r2SCAN gives YRh<sub>2</sub>NiB [P4/mmm] (+1% uniaxial strain along [100]) (remark: without LO-TO splitting) a highest optical phonon frequency at Γ of 530 1/cm.